First-principles data

Within PET-OMat-S (machine-learned potential), AlSc3Ru2 (P4/mmm) is found to have a c44 of 49.27 GPa, a ν_VRH of 0.301, a longitudinal sound velocity vl (polycrystalline) of 5.523 km s⁻¹, a S-wave velocity of the polycrystalline material of 2.944 km s⁻¹ and a Debye temperature ΘD from the average sound velocity of 376.4 K.
Within HSE06 hybrid DFT, Cd4Hg3S6Se (R3m) (at 1 GPa) is found to have an atomic volume of 25.7 Å³ per atom.
trigonal rhodium silver antimonide Rh₃Ag₂Sb (P-3m1) ((0001) in-plane biaxial strain of -1.2%) was studied in PET-OMAD-S (machine-learned potential), where its frequency of the lowest Γ-point optical mode (negative values denote imaginary frequencies) equals 85.78 cm^-1.
B4PAsSb2 (Amm2) (-1.5% biaxial strain in the (010) plane) was studied in r2SCAN meta-GGA, where its longest center-to-vertex distance in the Sb coordination polyhedron equals 2.242 angstrom and its strain perpendicular to the (010) plane equals 0.483 %.
cubic strontium cadmium hydride Sr₂CdH₆ (Fm-3m) was studied in r2SCAN meta-GGA, where its calculated density equals 4.153 g/cm³, its mean nearest-neighbour distance equals 2.147 angstrom, its lattice constant a equals 7.773 angstrom and its avg. NN distance at the Sr site (12 neighbors) equals 2.749 angstrom.
monoclinic gold bismuth oxide AuBiO₂ (C2/m) was studied in r2SCAN+D4, where its calculated band gap Eg equals 1.46 eV.
Within TPSS, CoAgSn4 (P4/mmm) is found to have a calculated band gap Eg of 0.00 eV.
orthorhombic hafnium tantalum niobium carbide HfTaNbC₂ (Imm2) ((001) in-plane biaxial strain of +2%) was studied in r2SCAN meta-GGA (remark: without LO-TO splitting), where its highest phonon wavenumber at q = 0 (without LO–TO splitting) equals 631 cm^-1.
tetragonal rubidium indium iodide RbIn₄I₅ (I4/m) was studied in DFT (PBEsol), where its ΔHf equals -0.76 eV/atom.
tetragonal KSr₂NSe (P4/mmm) was studied in PET-OMAD-S (machine-learned potential), where its ΔHf equals -0.85 eV/atom.
triclinic Ga₂In₂TeS₃Se₂ (P1) was studied in WC, where its calculated smallest direct gap equals 1.010 eV.
Within r2SCAN meta-GGA, MgZnSn2As4 (I-4) (-1% biaxial strain in the (100) plane) (remark: without LO-TO splitting) is found to have a highest phonon wavenumber at q = 0 (without LO–TO splitting) of 308 cm^-1.
ScNi4Ga (Cmmm) was studied in HSE06 hybrid DFT, where its density of states within about 0.2 eV of the Fermi energy equals 0.358 states/eV per atom, its GH equals 69.55 GPa, its E_Hill equals 182.2 GPa, its ν_VRH equals 0.309, its longitudinal sound velocity vl (polycrystalline) equals 5.839 km s⁻¹ and its S-wave velocity of the polycrystalline material equals 3.067 km s⁻¹.
Within r2SCAN meta-GGA, GeTiO4 (Cc) is found to have a longest center-to-vertex distance in the O coordination polyhedron of 1.805 angstrom.
When NaF (Fm-3m) is measured, the band gap is 11.5 eV. villiaumite (sodium fluoride) was studied in HSEsol, where its calculated smallest direct gap equals 8.544 eV.
Ba2CuO3 (Immm) (+0.75% biaxial strain in the (001) plane) was studied in r2SCAN meta-GGA, where its frequency of the lowest Γ-point optical mode (negative values denote imaginary frequencies) equals 88.00 cm^-1.
tetragonal lanthanum rhodium phosphide LaRh₂P₂ (I4/mmm) was studied in HSE06 hybrid DFT (remark: without LO-TO splitting), where its highest phonon wavenumber at q = 0 (without LO–TO splitting) equals 376 cm^-1.
triclinic MgZnSi₂Sb₃P (P1) (uniaxial strain ε = +1.6% along [001]) was studied in PBEsol+D3, where its calculated band gap Eg equals 0.71 eV.
rhombohedral In₄NPAs₂ (R3m) (uniaxial strain ε = -2% along [1-100]) was studied in DFT (PBEsol), where its calculated band gap Eg equals 0.00 eV.
Within DFT-LDA, AgMnInSe3 (P1) (remark: doubtful: it includes the strain energy of another functional's geometry) is found to have a ΔHf of -0.22 eV/atom.
Within DFT (PBEsol), tetragonal CaNbNO₂ (P4mm) is found to have a bulk modulus B of 101 GPa.
Experimentally, unstrained In2S3 (β, tetragonal, spinel type, I41/amd) has a smallest direct gap of 2.03 eV. Within evGW0@r2SCAN, epsilon-indium sulphide (+3% [0001]/[1-100] shear strain) is found to have a calculated smallest direct gap of 1.726 eV.
Within HSE06 hybrid DFT, inverse Heusler Mn₂RuSn ((111) in-plane biaxial strain of -1.5%) is found to have a calculated band gap Eg of 0.00 eV.
trigonal Ga₇AlN₄P₄ (P3m1) was studied in PET-OMat-S (machine-learned potential), where its atomic volume equals 15.9 Å³ per atom.